DFT results

Within transition-state theory on HSE06-D3(BJ)//r²SCAN+rVV10, the reaction O-H* + TiCl4 → O-TiCl3* + HCl on methylated amorphous SiO2 (a model of SiOCH), with 2.8 Si-CH3 and 1.4 OH per nm² (1.45 nm² cell, gas at 10 Pa) (remark: not checked against measurements; one patch of a glass that a learned potential made; the slab may have a lower form) is found to have a −kB d ln k_des/d(1/T) of the gaseous product at 250 °C of 0.28 eV and a base-10 logarithm of the product desorption rate constant in s⁻¹ at 250 °C of 11.6.